Computed values

CsNaS (P4/nmm), at p = 1 GPa by DFT (PBEsol) -> ΔV/V -3.816 %
SrGaSnH (P3m1), (0001) in-plane biaxial strain of +1.6% by DFT (PBEsol) -> Hill shear modulus 32.02 GPa, aggregate Young's modulus Y (VRH) 75.57 GPa, elastic stiffness c11 105.0 GPa, elastic stiffness c12 23.14 GPa, elastic stiffness c13 17.79 GPa
IrCu2 (I4/mmm) by DFT (PBEsol) -> formation energy per atom 0.15 eV atom⁻¹
BAlPSb (P3m1) by LAK -> computed band gap 1.15 eV